Computed values

monoclinic zirconium(IV) oxide, substitutional Ga on the Zr site (Ga_Zr), net spin moment: 3 μB for charge +2, 2 μB for charge +1
functional: DFT-HSE06
remark: the same atoms are lower as another defect; such values missed their lab check
accepting-mode phonon energy ħΩ for charge state +2, along the +2/+1 configuration coordinate: 34 meV
relaxation energy in charge state +1, from the equilibrium geometry of charge state +2: 1.18 eV
S (q = +1, from the q = +2 geometry): 28
accepting-mode phonon energy ħΩ for charge state +1, along the +2/+1 configuration coordinate: 37 meV
PL FWHM (0 K, electron capture, initial charge +2): 0.54 eV

zinc monoxide, substitutional Se on the O site (Se_O), net spin moment: 0 μB for charge +2, 1 μB for charge +1
functional: DD-r2SCAN
remark: one vibration describes it poorly; such values missed their lab check
accepting-mode phonon energy ħΩ for charge state +2, along the +2/+1 configuration coordinate: 42 meV
accepting-mode phonon energy ħΩ for charge state +1, along the +2/+1 configuration coordinate: 30 meV

α-quartz silicon(IV) oxide, O vacancy neighboring substitutional C on the Si site (V_O–C_Si), total spin moment of 1 μB in the +1 charge state and 0 μB in the 0 charge state, with a metastable structure in the +1 charge state
functional: DFT-r2SCAN
remark: one charge is never the lowest (negative U); one vibration describes it poorly; such values missed their lab check
accepting-mode phonon energy ħΩ for charge state +1, along the +1/0 configuration coordinate: 21 meV
S (q = 0, from the q = +1 geometry): 79
accepting-mode phonon energy ħΩ for charge state 0, along the +1/0 configuration coordinate: 35 meV
PL FWHM (0 K, electron capture, initial charge +1): 0.51 eV

beta-Si3N4 (P63/m), vacancy of N next to interstitial H, on the N site with 3 Si neighbours at a mean 1.73 Å, net spin 1 μB at charge +1 and 0 μB at charge 0, in a metastable form at charge +1
functional: DFT-r2SCAN
remark: one charge is never the lowest (negative U); such values missed their lab check
accepting-mode phonon energy ħΩ for charge state +1, along the +1/0 configuration coordinate: 33 meV
relaxation energy in charge state 0, from the equilibrium geometry of charge state +1: 1.64 eV
S (q = 0, from the q = +1 geometry): 33
accepting-mode phonon energy ħΩ for charge state 0, along the +1/0 configuration coordinate: 46 meV
PL FWHM (0 K, electron capture, initial charge +1): 0.66 eV

indium monophosphide, substitutional Na on the In site (Na_In), net spin moment: 0 μB for charge 0, 1 μB for charge -1
functional: DFT-r2SCAN
remark: the spin is unsure; one vibration describes it poorly; one charge would lose its carrier to a band; such values missed their lab check
accepting-mode phonon energy ħΩ for charge state 0, along the 0/-1 configuration coordinate: 29 meV
accepting-mode phonon energy ħΩ for charge state -1, along the 0/-1 configuration coordinate: 22 meV